Calculated properties

MgFePd6 in No. 123
functional: HSE06
remark: doubtful: it includes the strain energy of another functional's geometry
formation enthalpy: -0.46 eV per atom

KBaAs in F-43m
functional: PET-MAD-S 1.6+D3(BJ) (machine-learned potential)
formation enthalpy: -1.01 eV per atom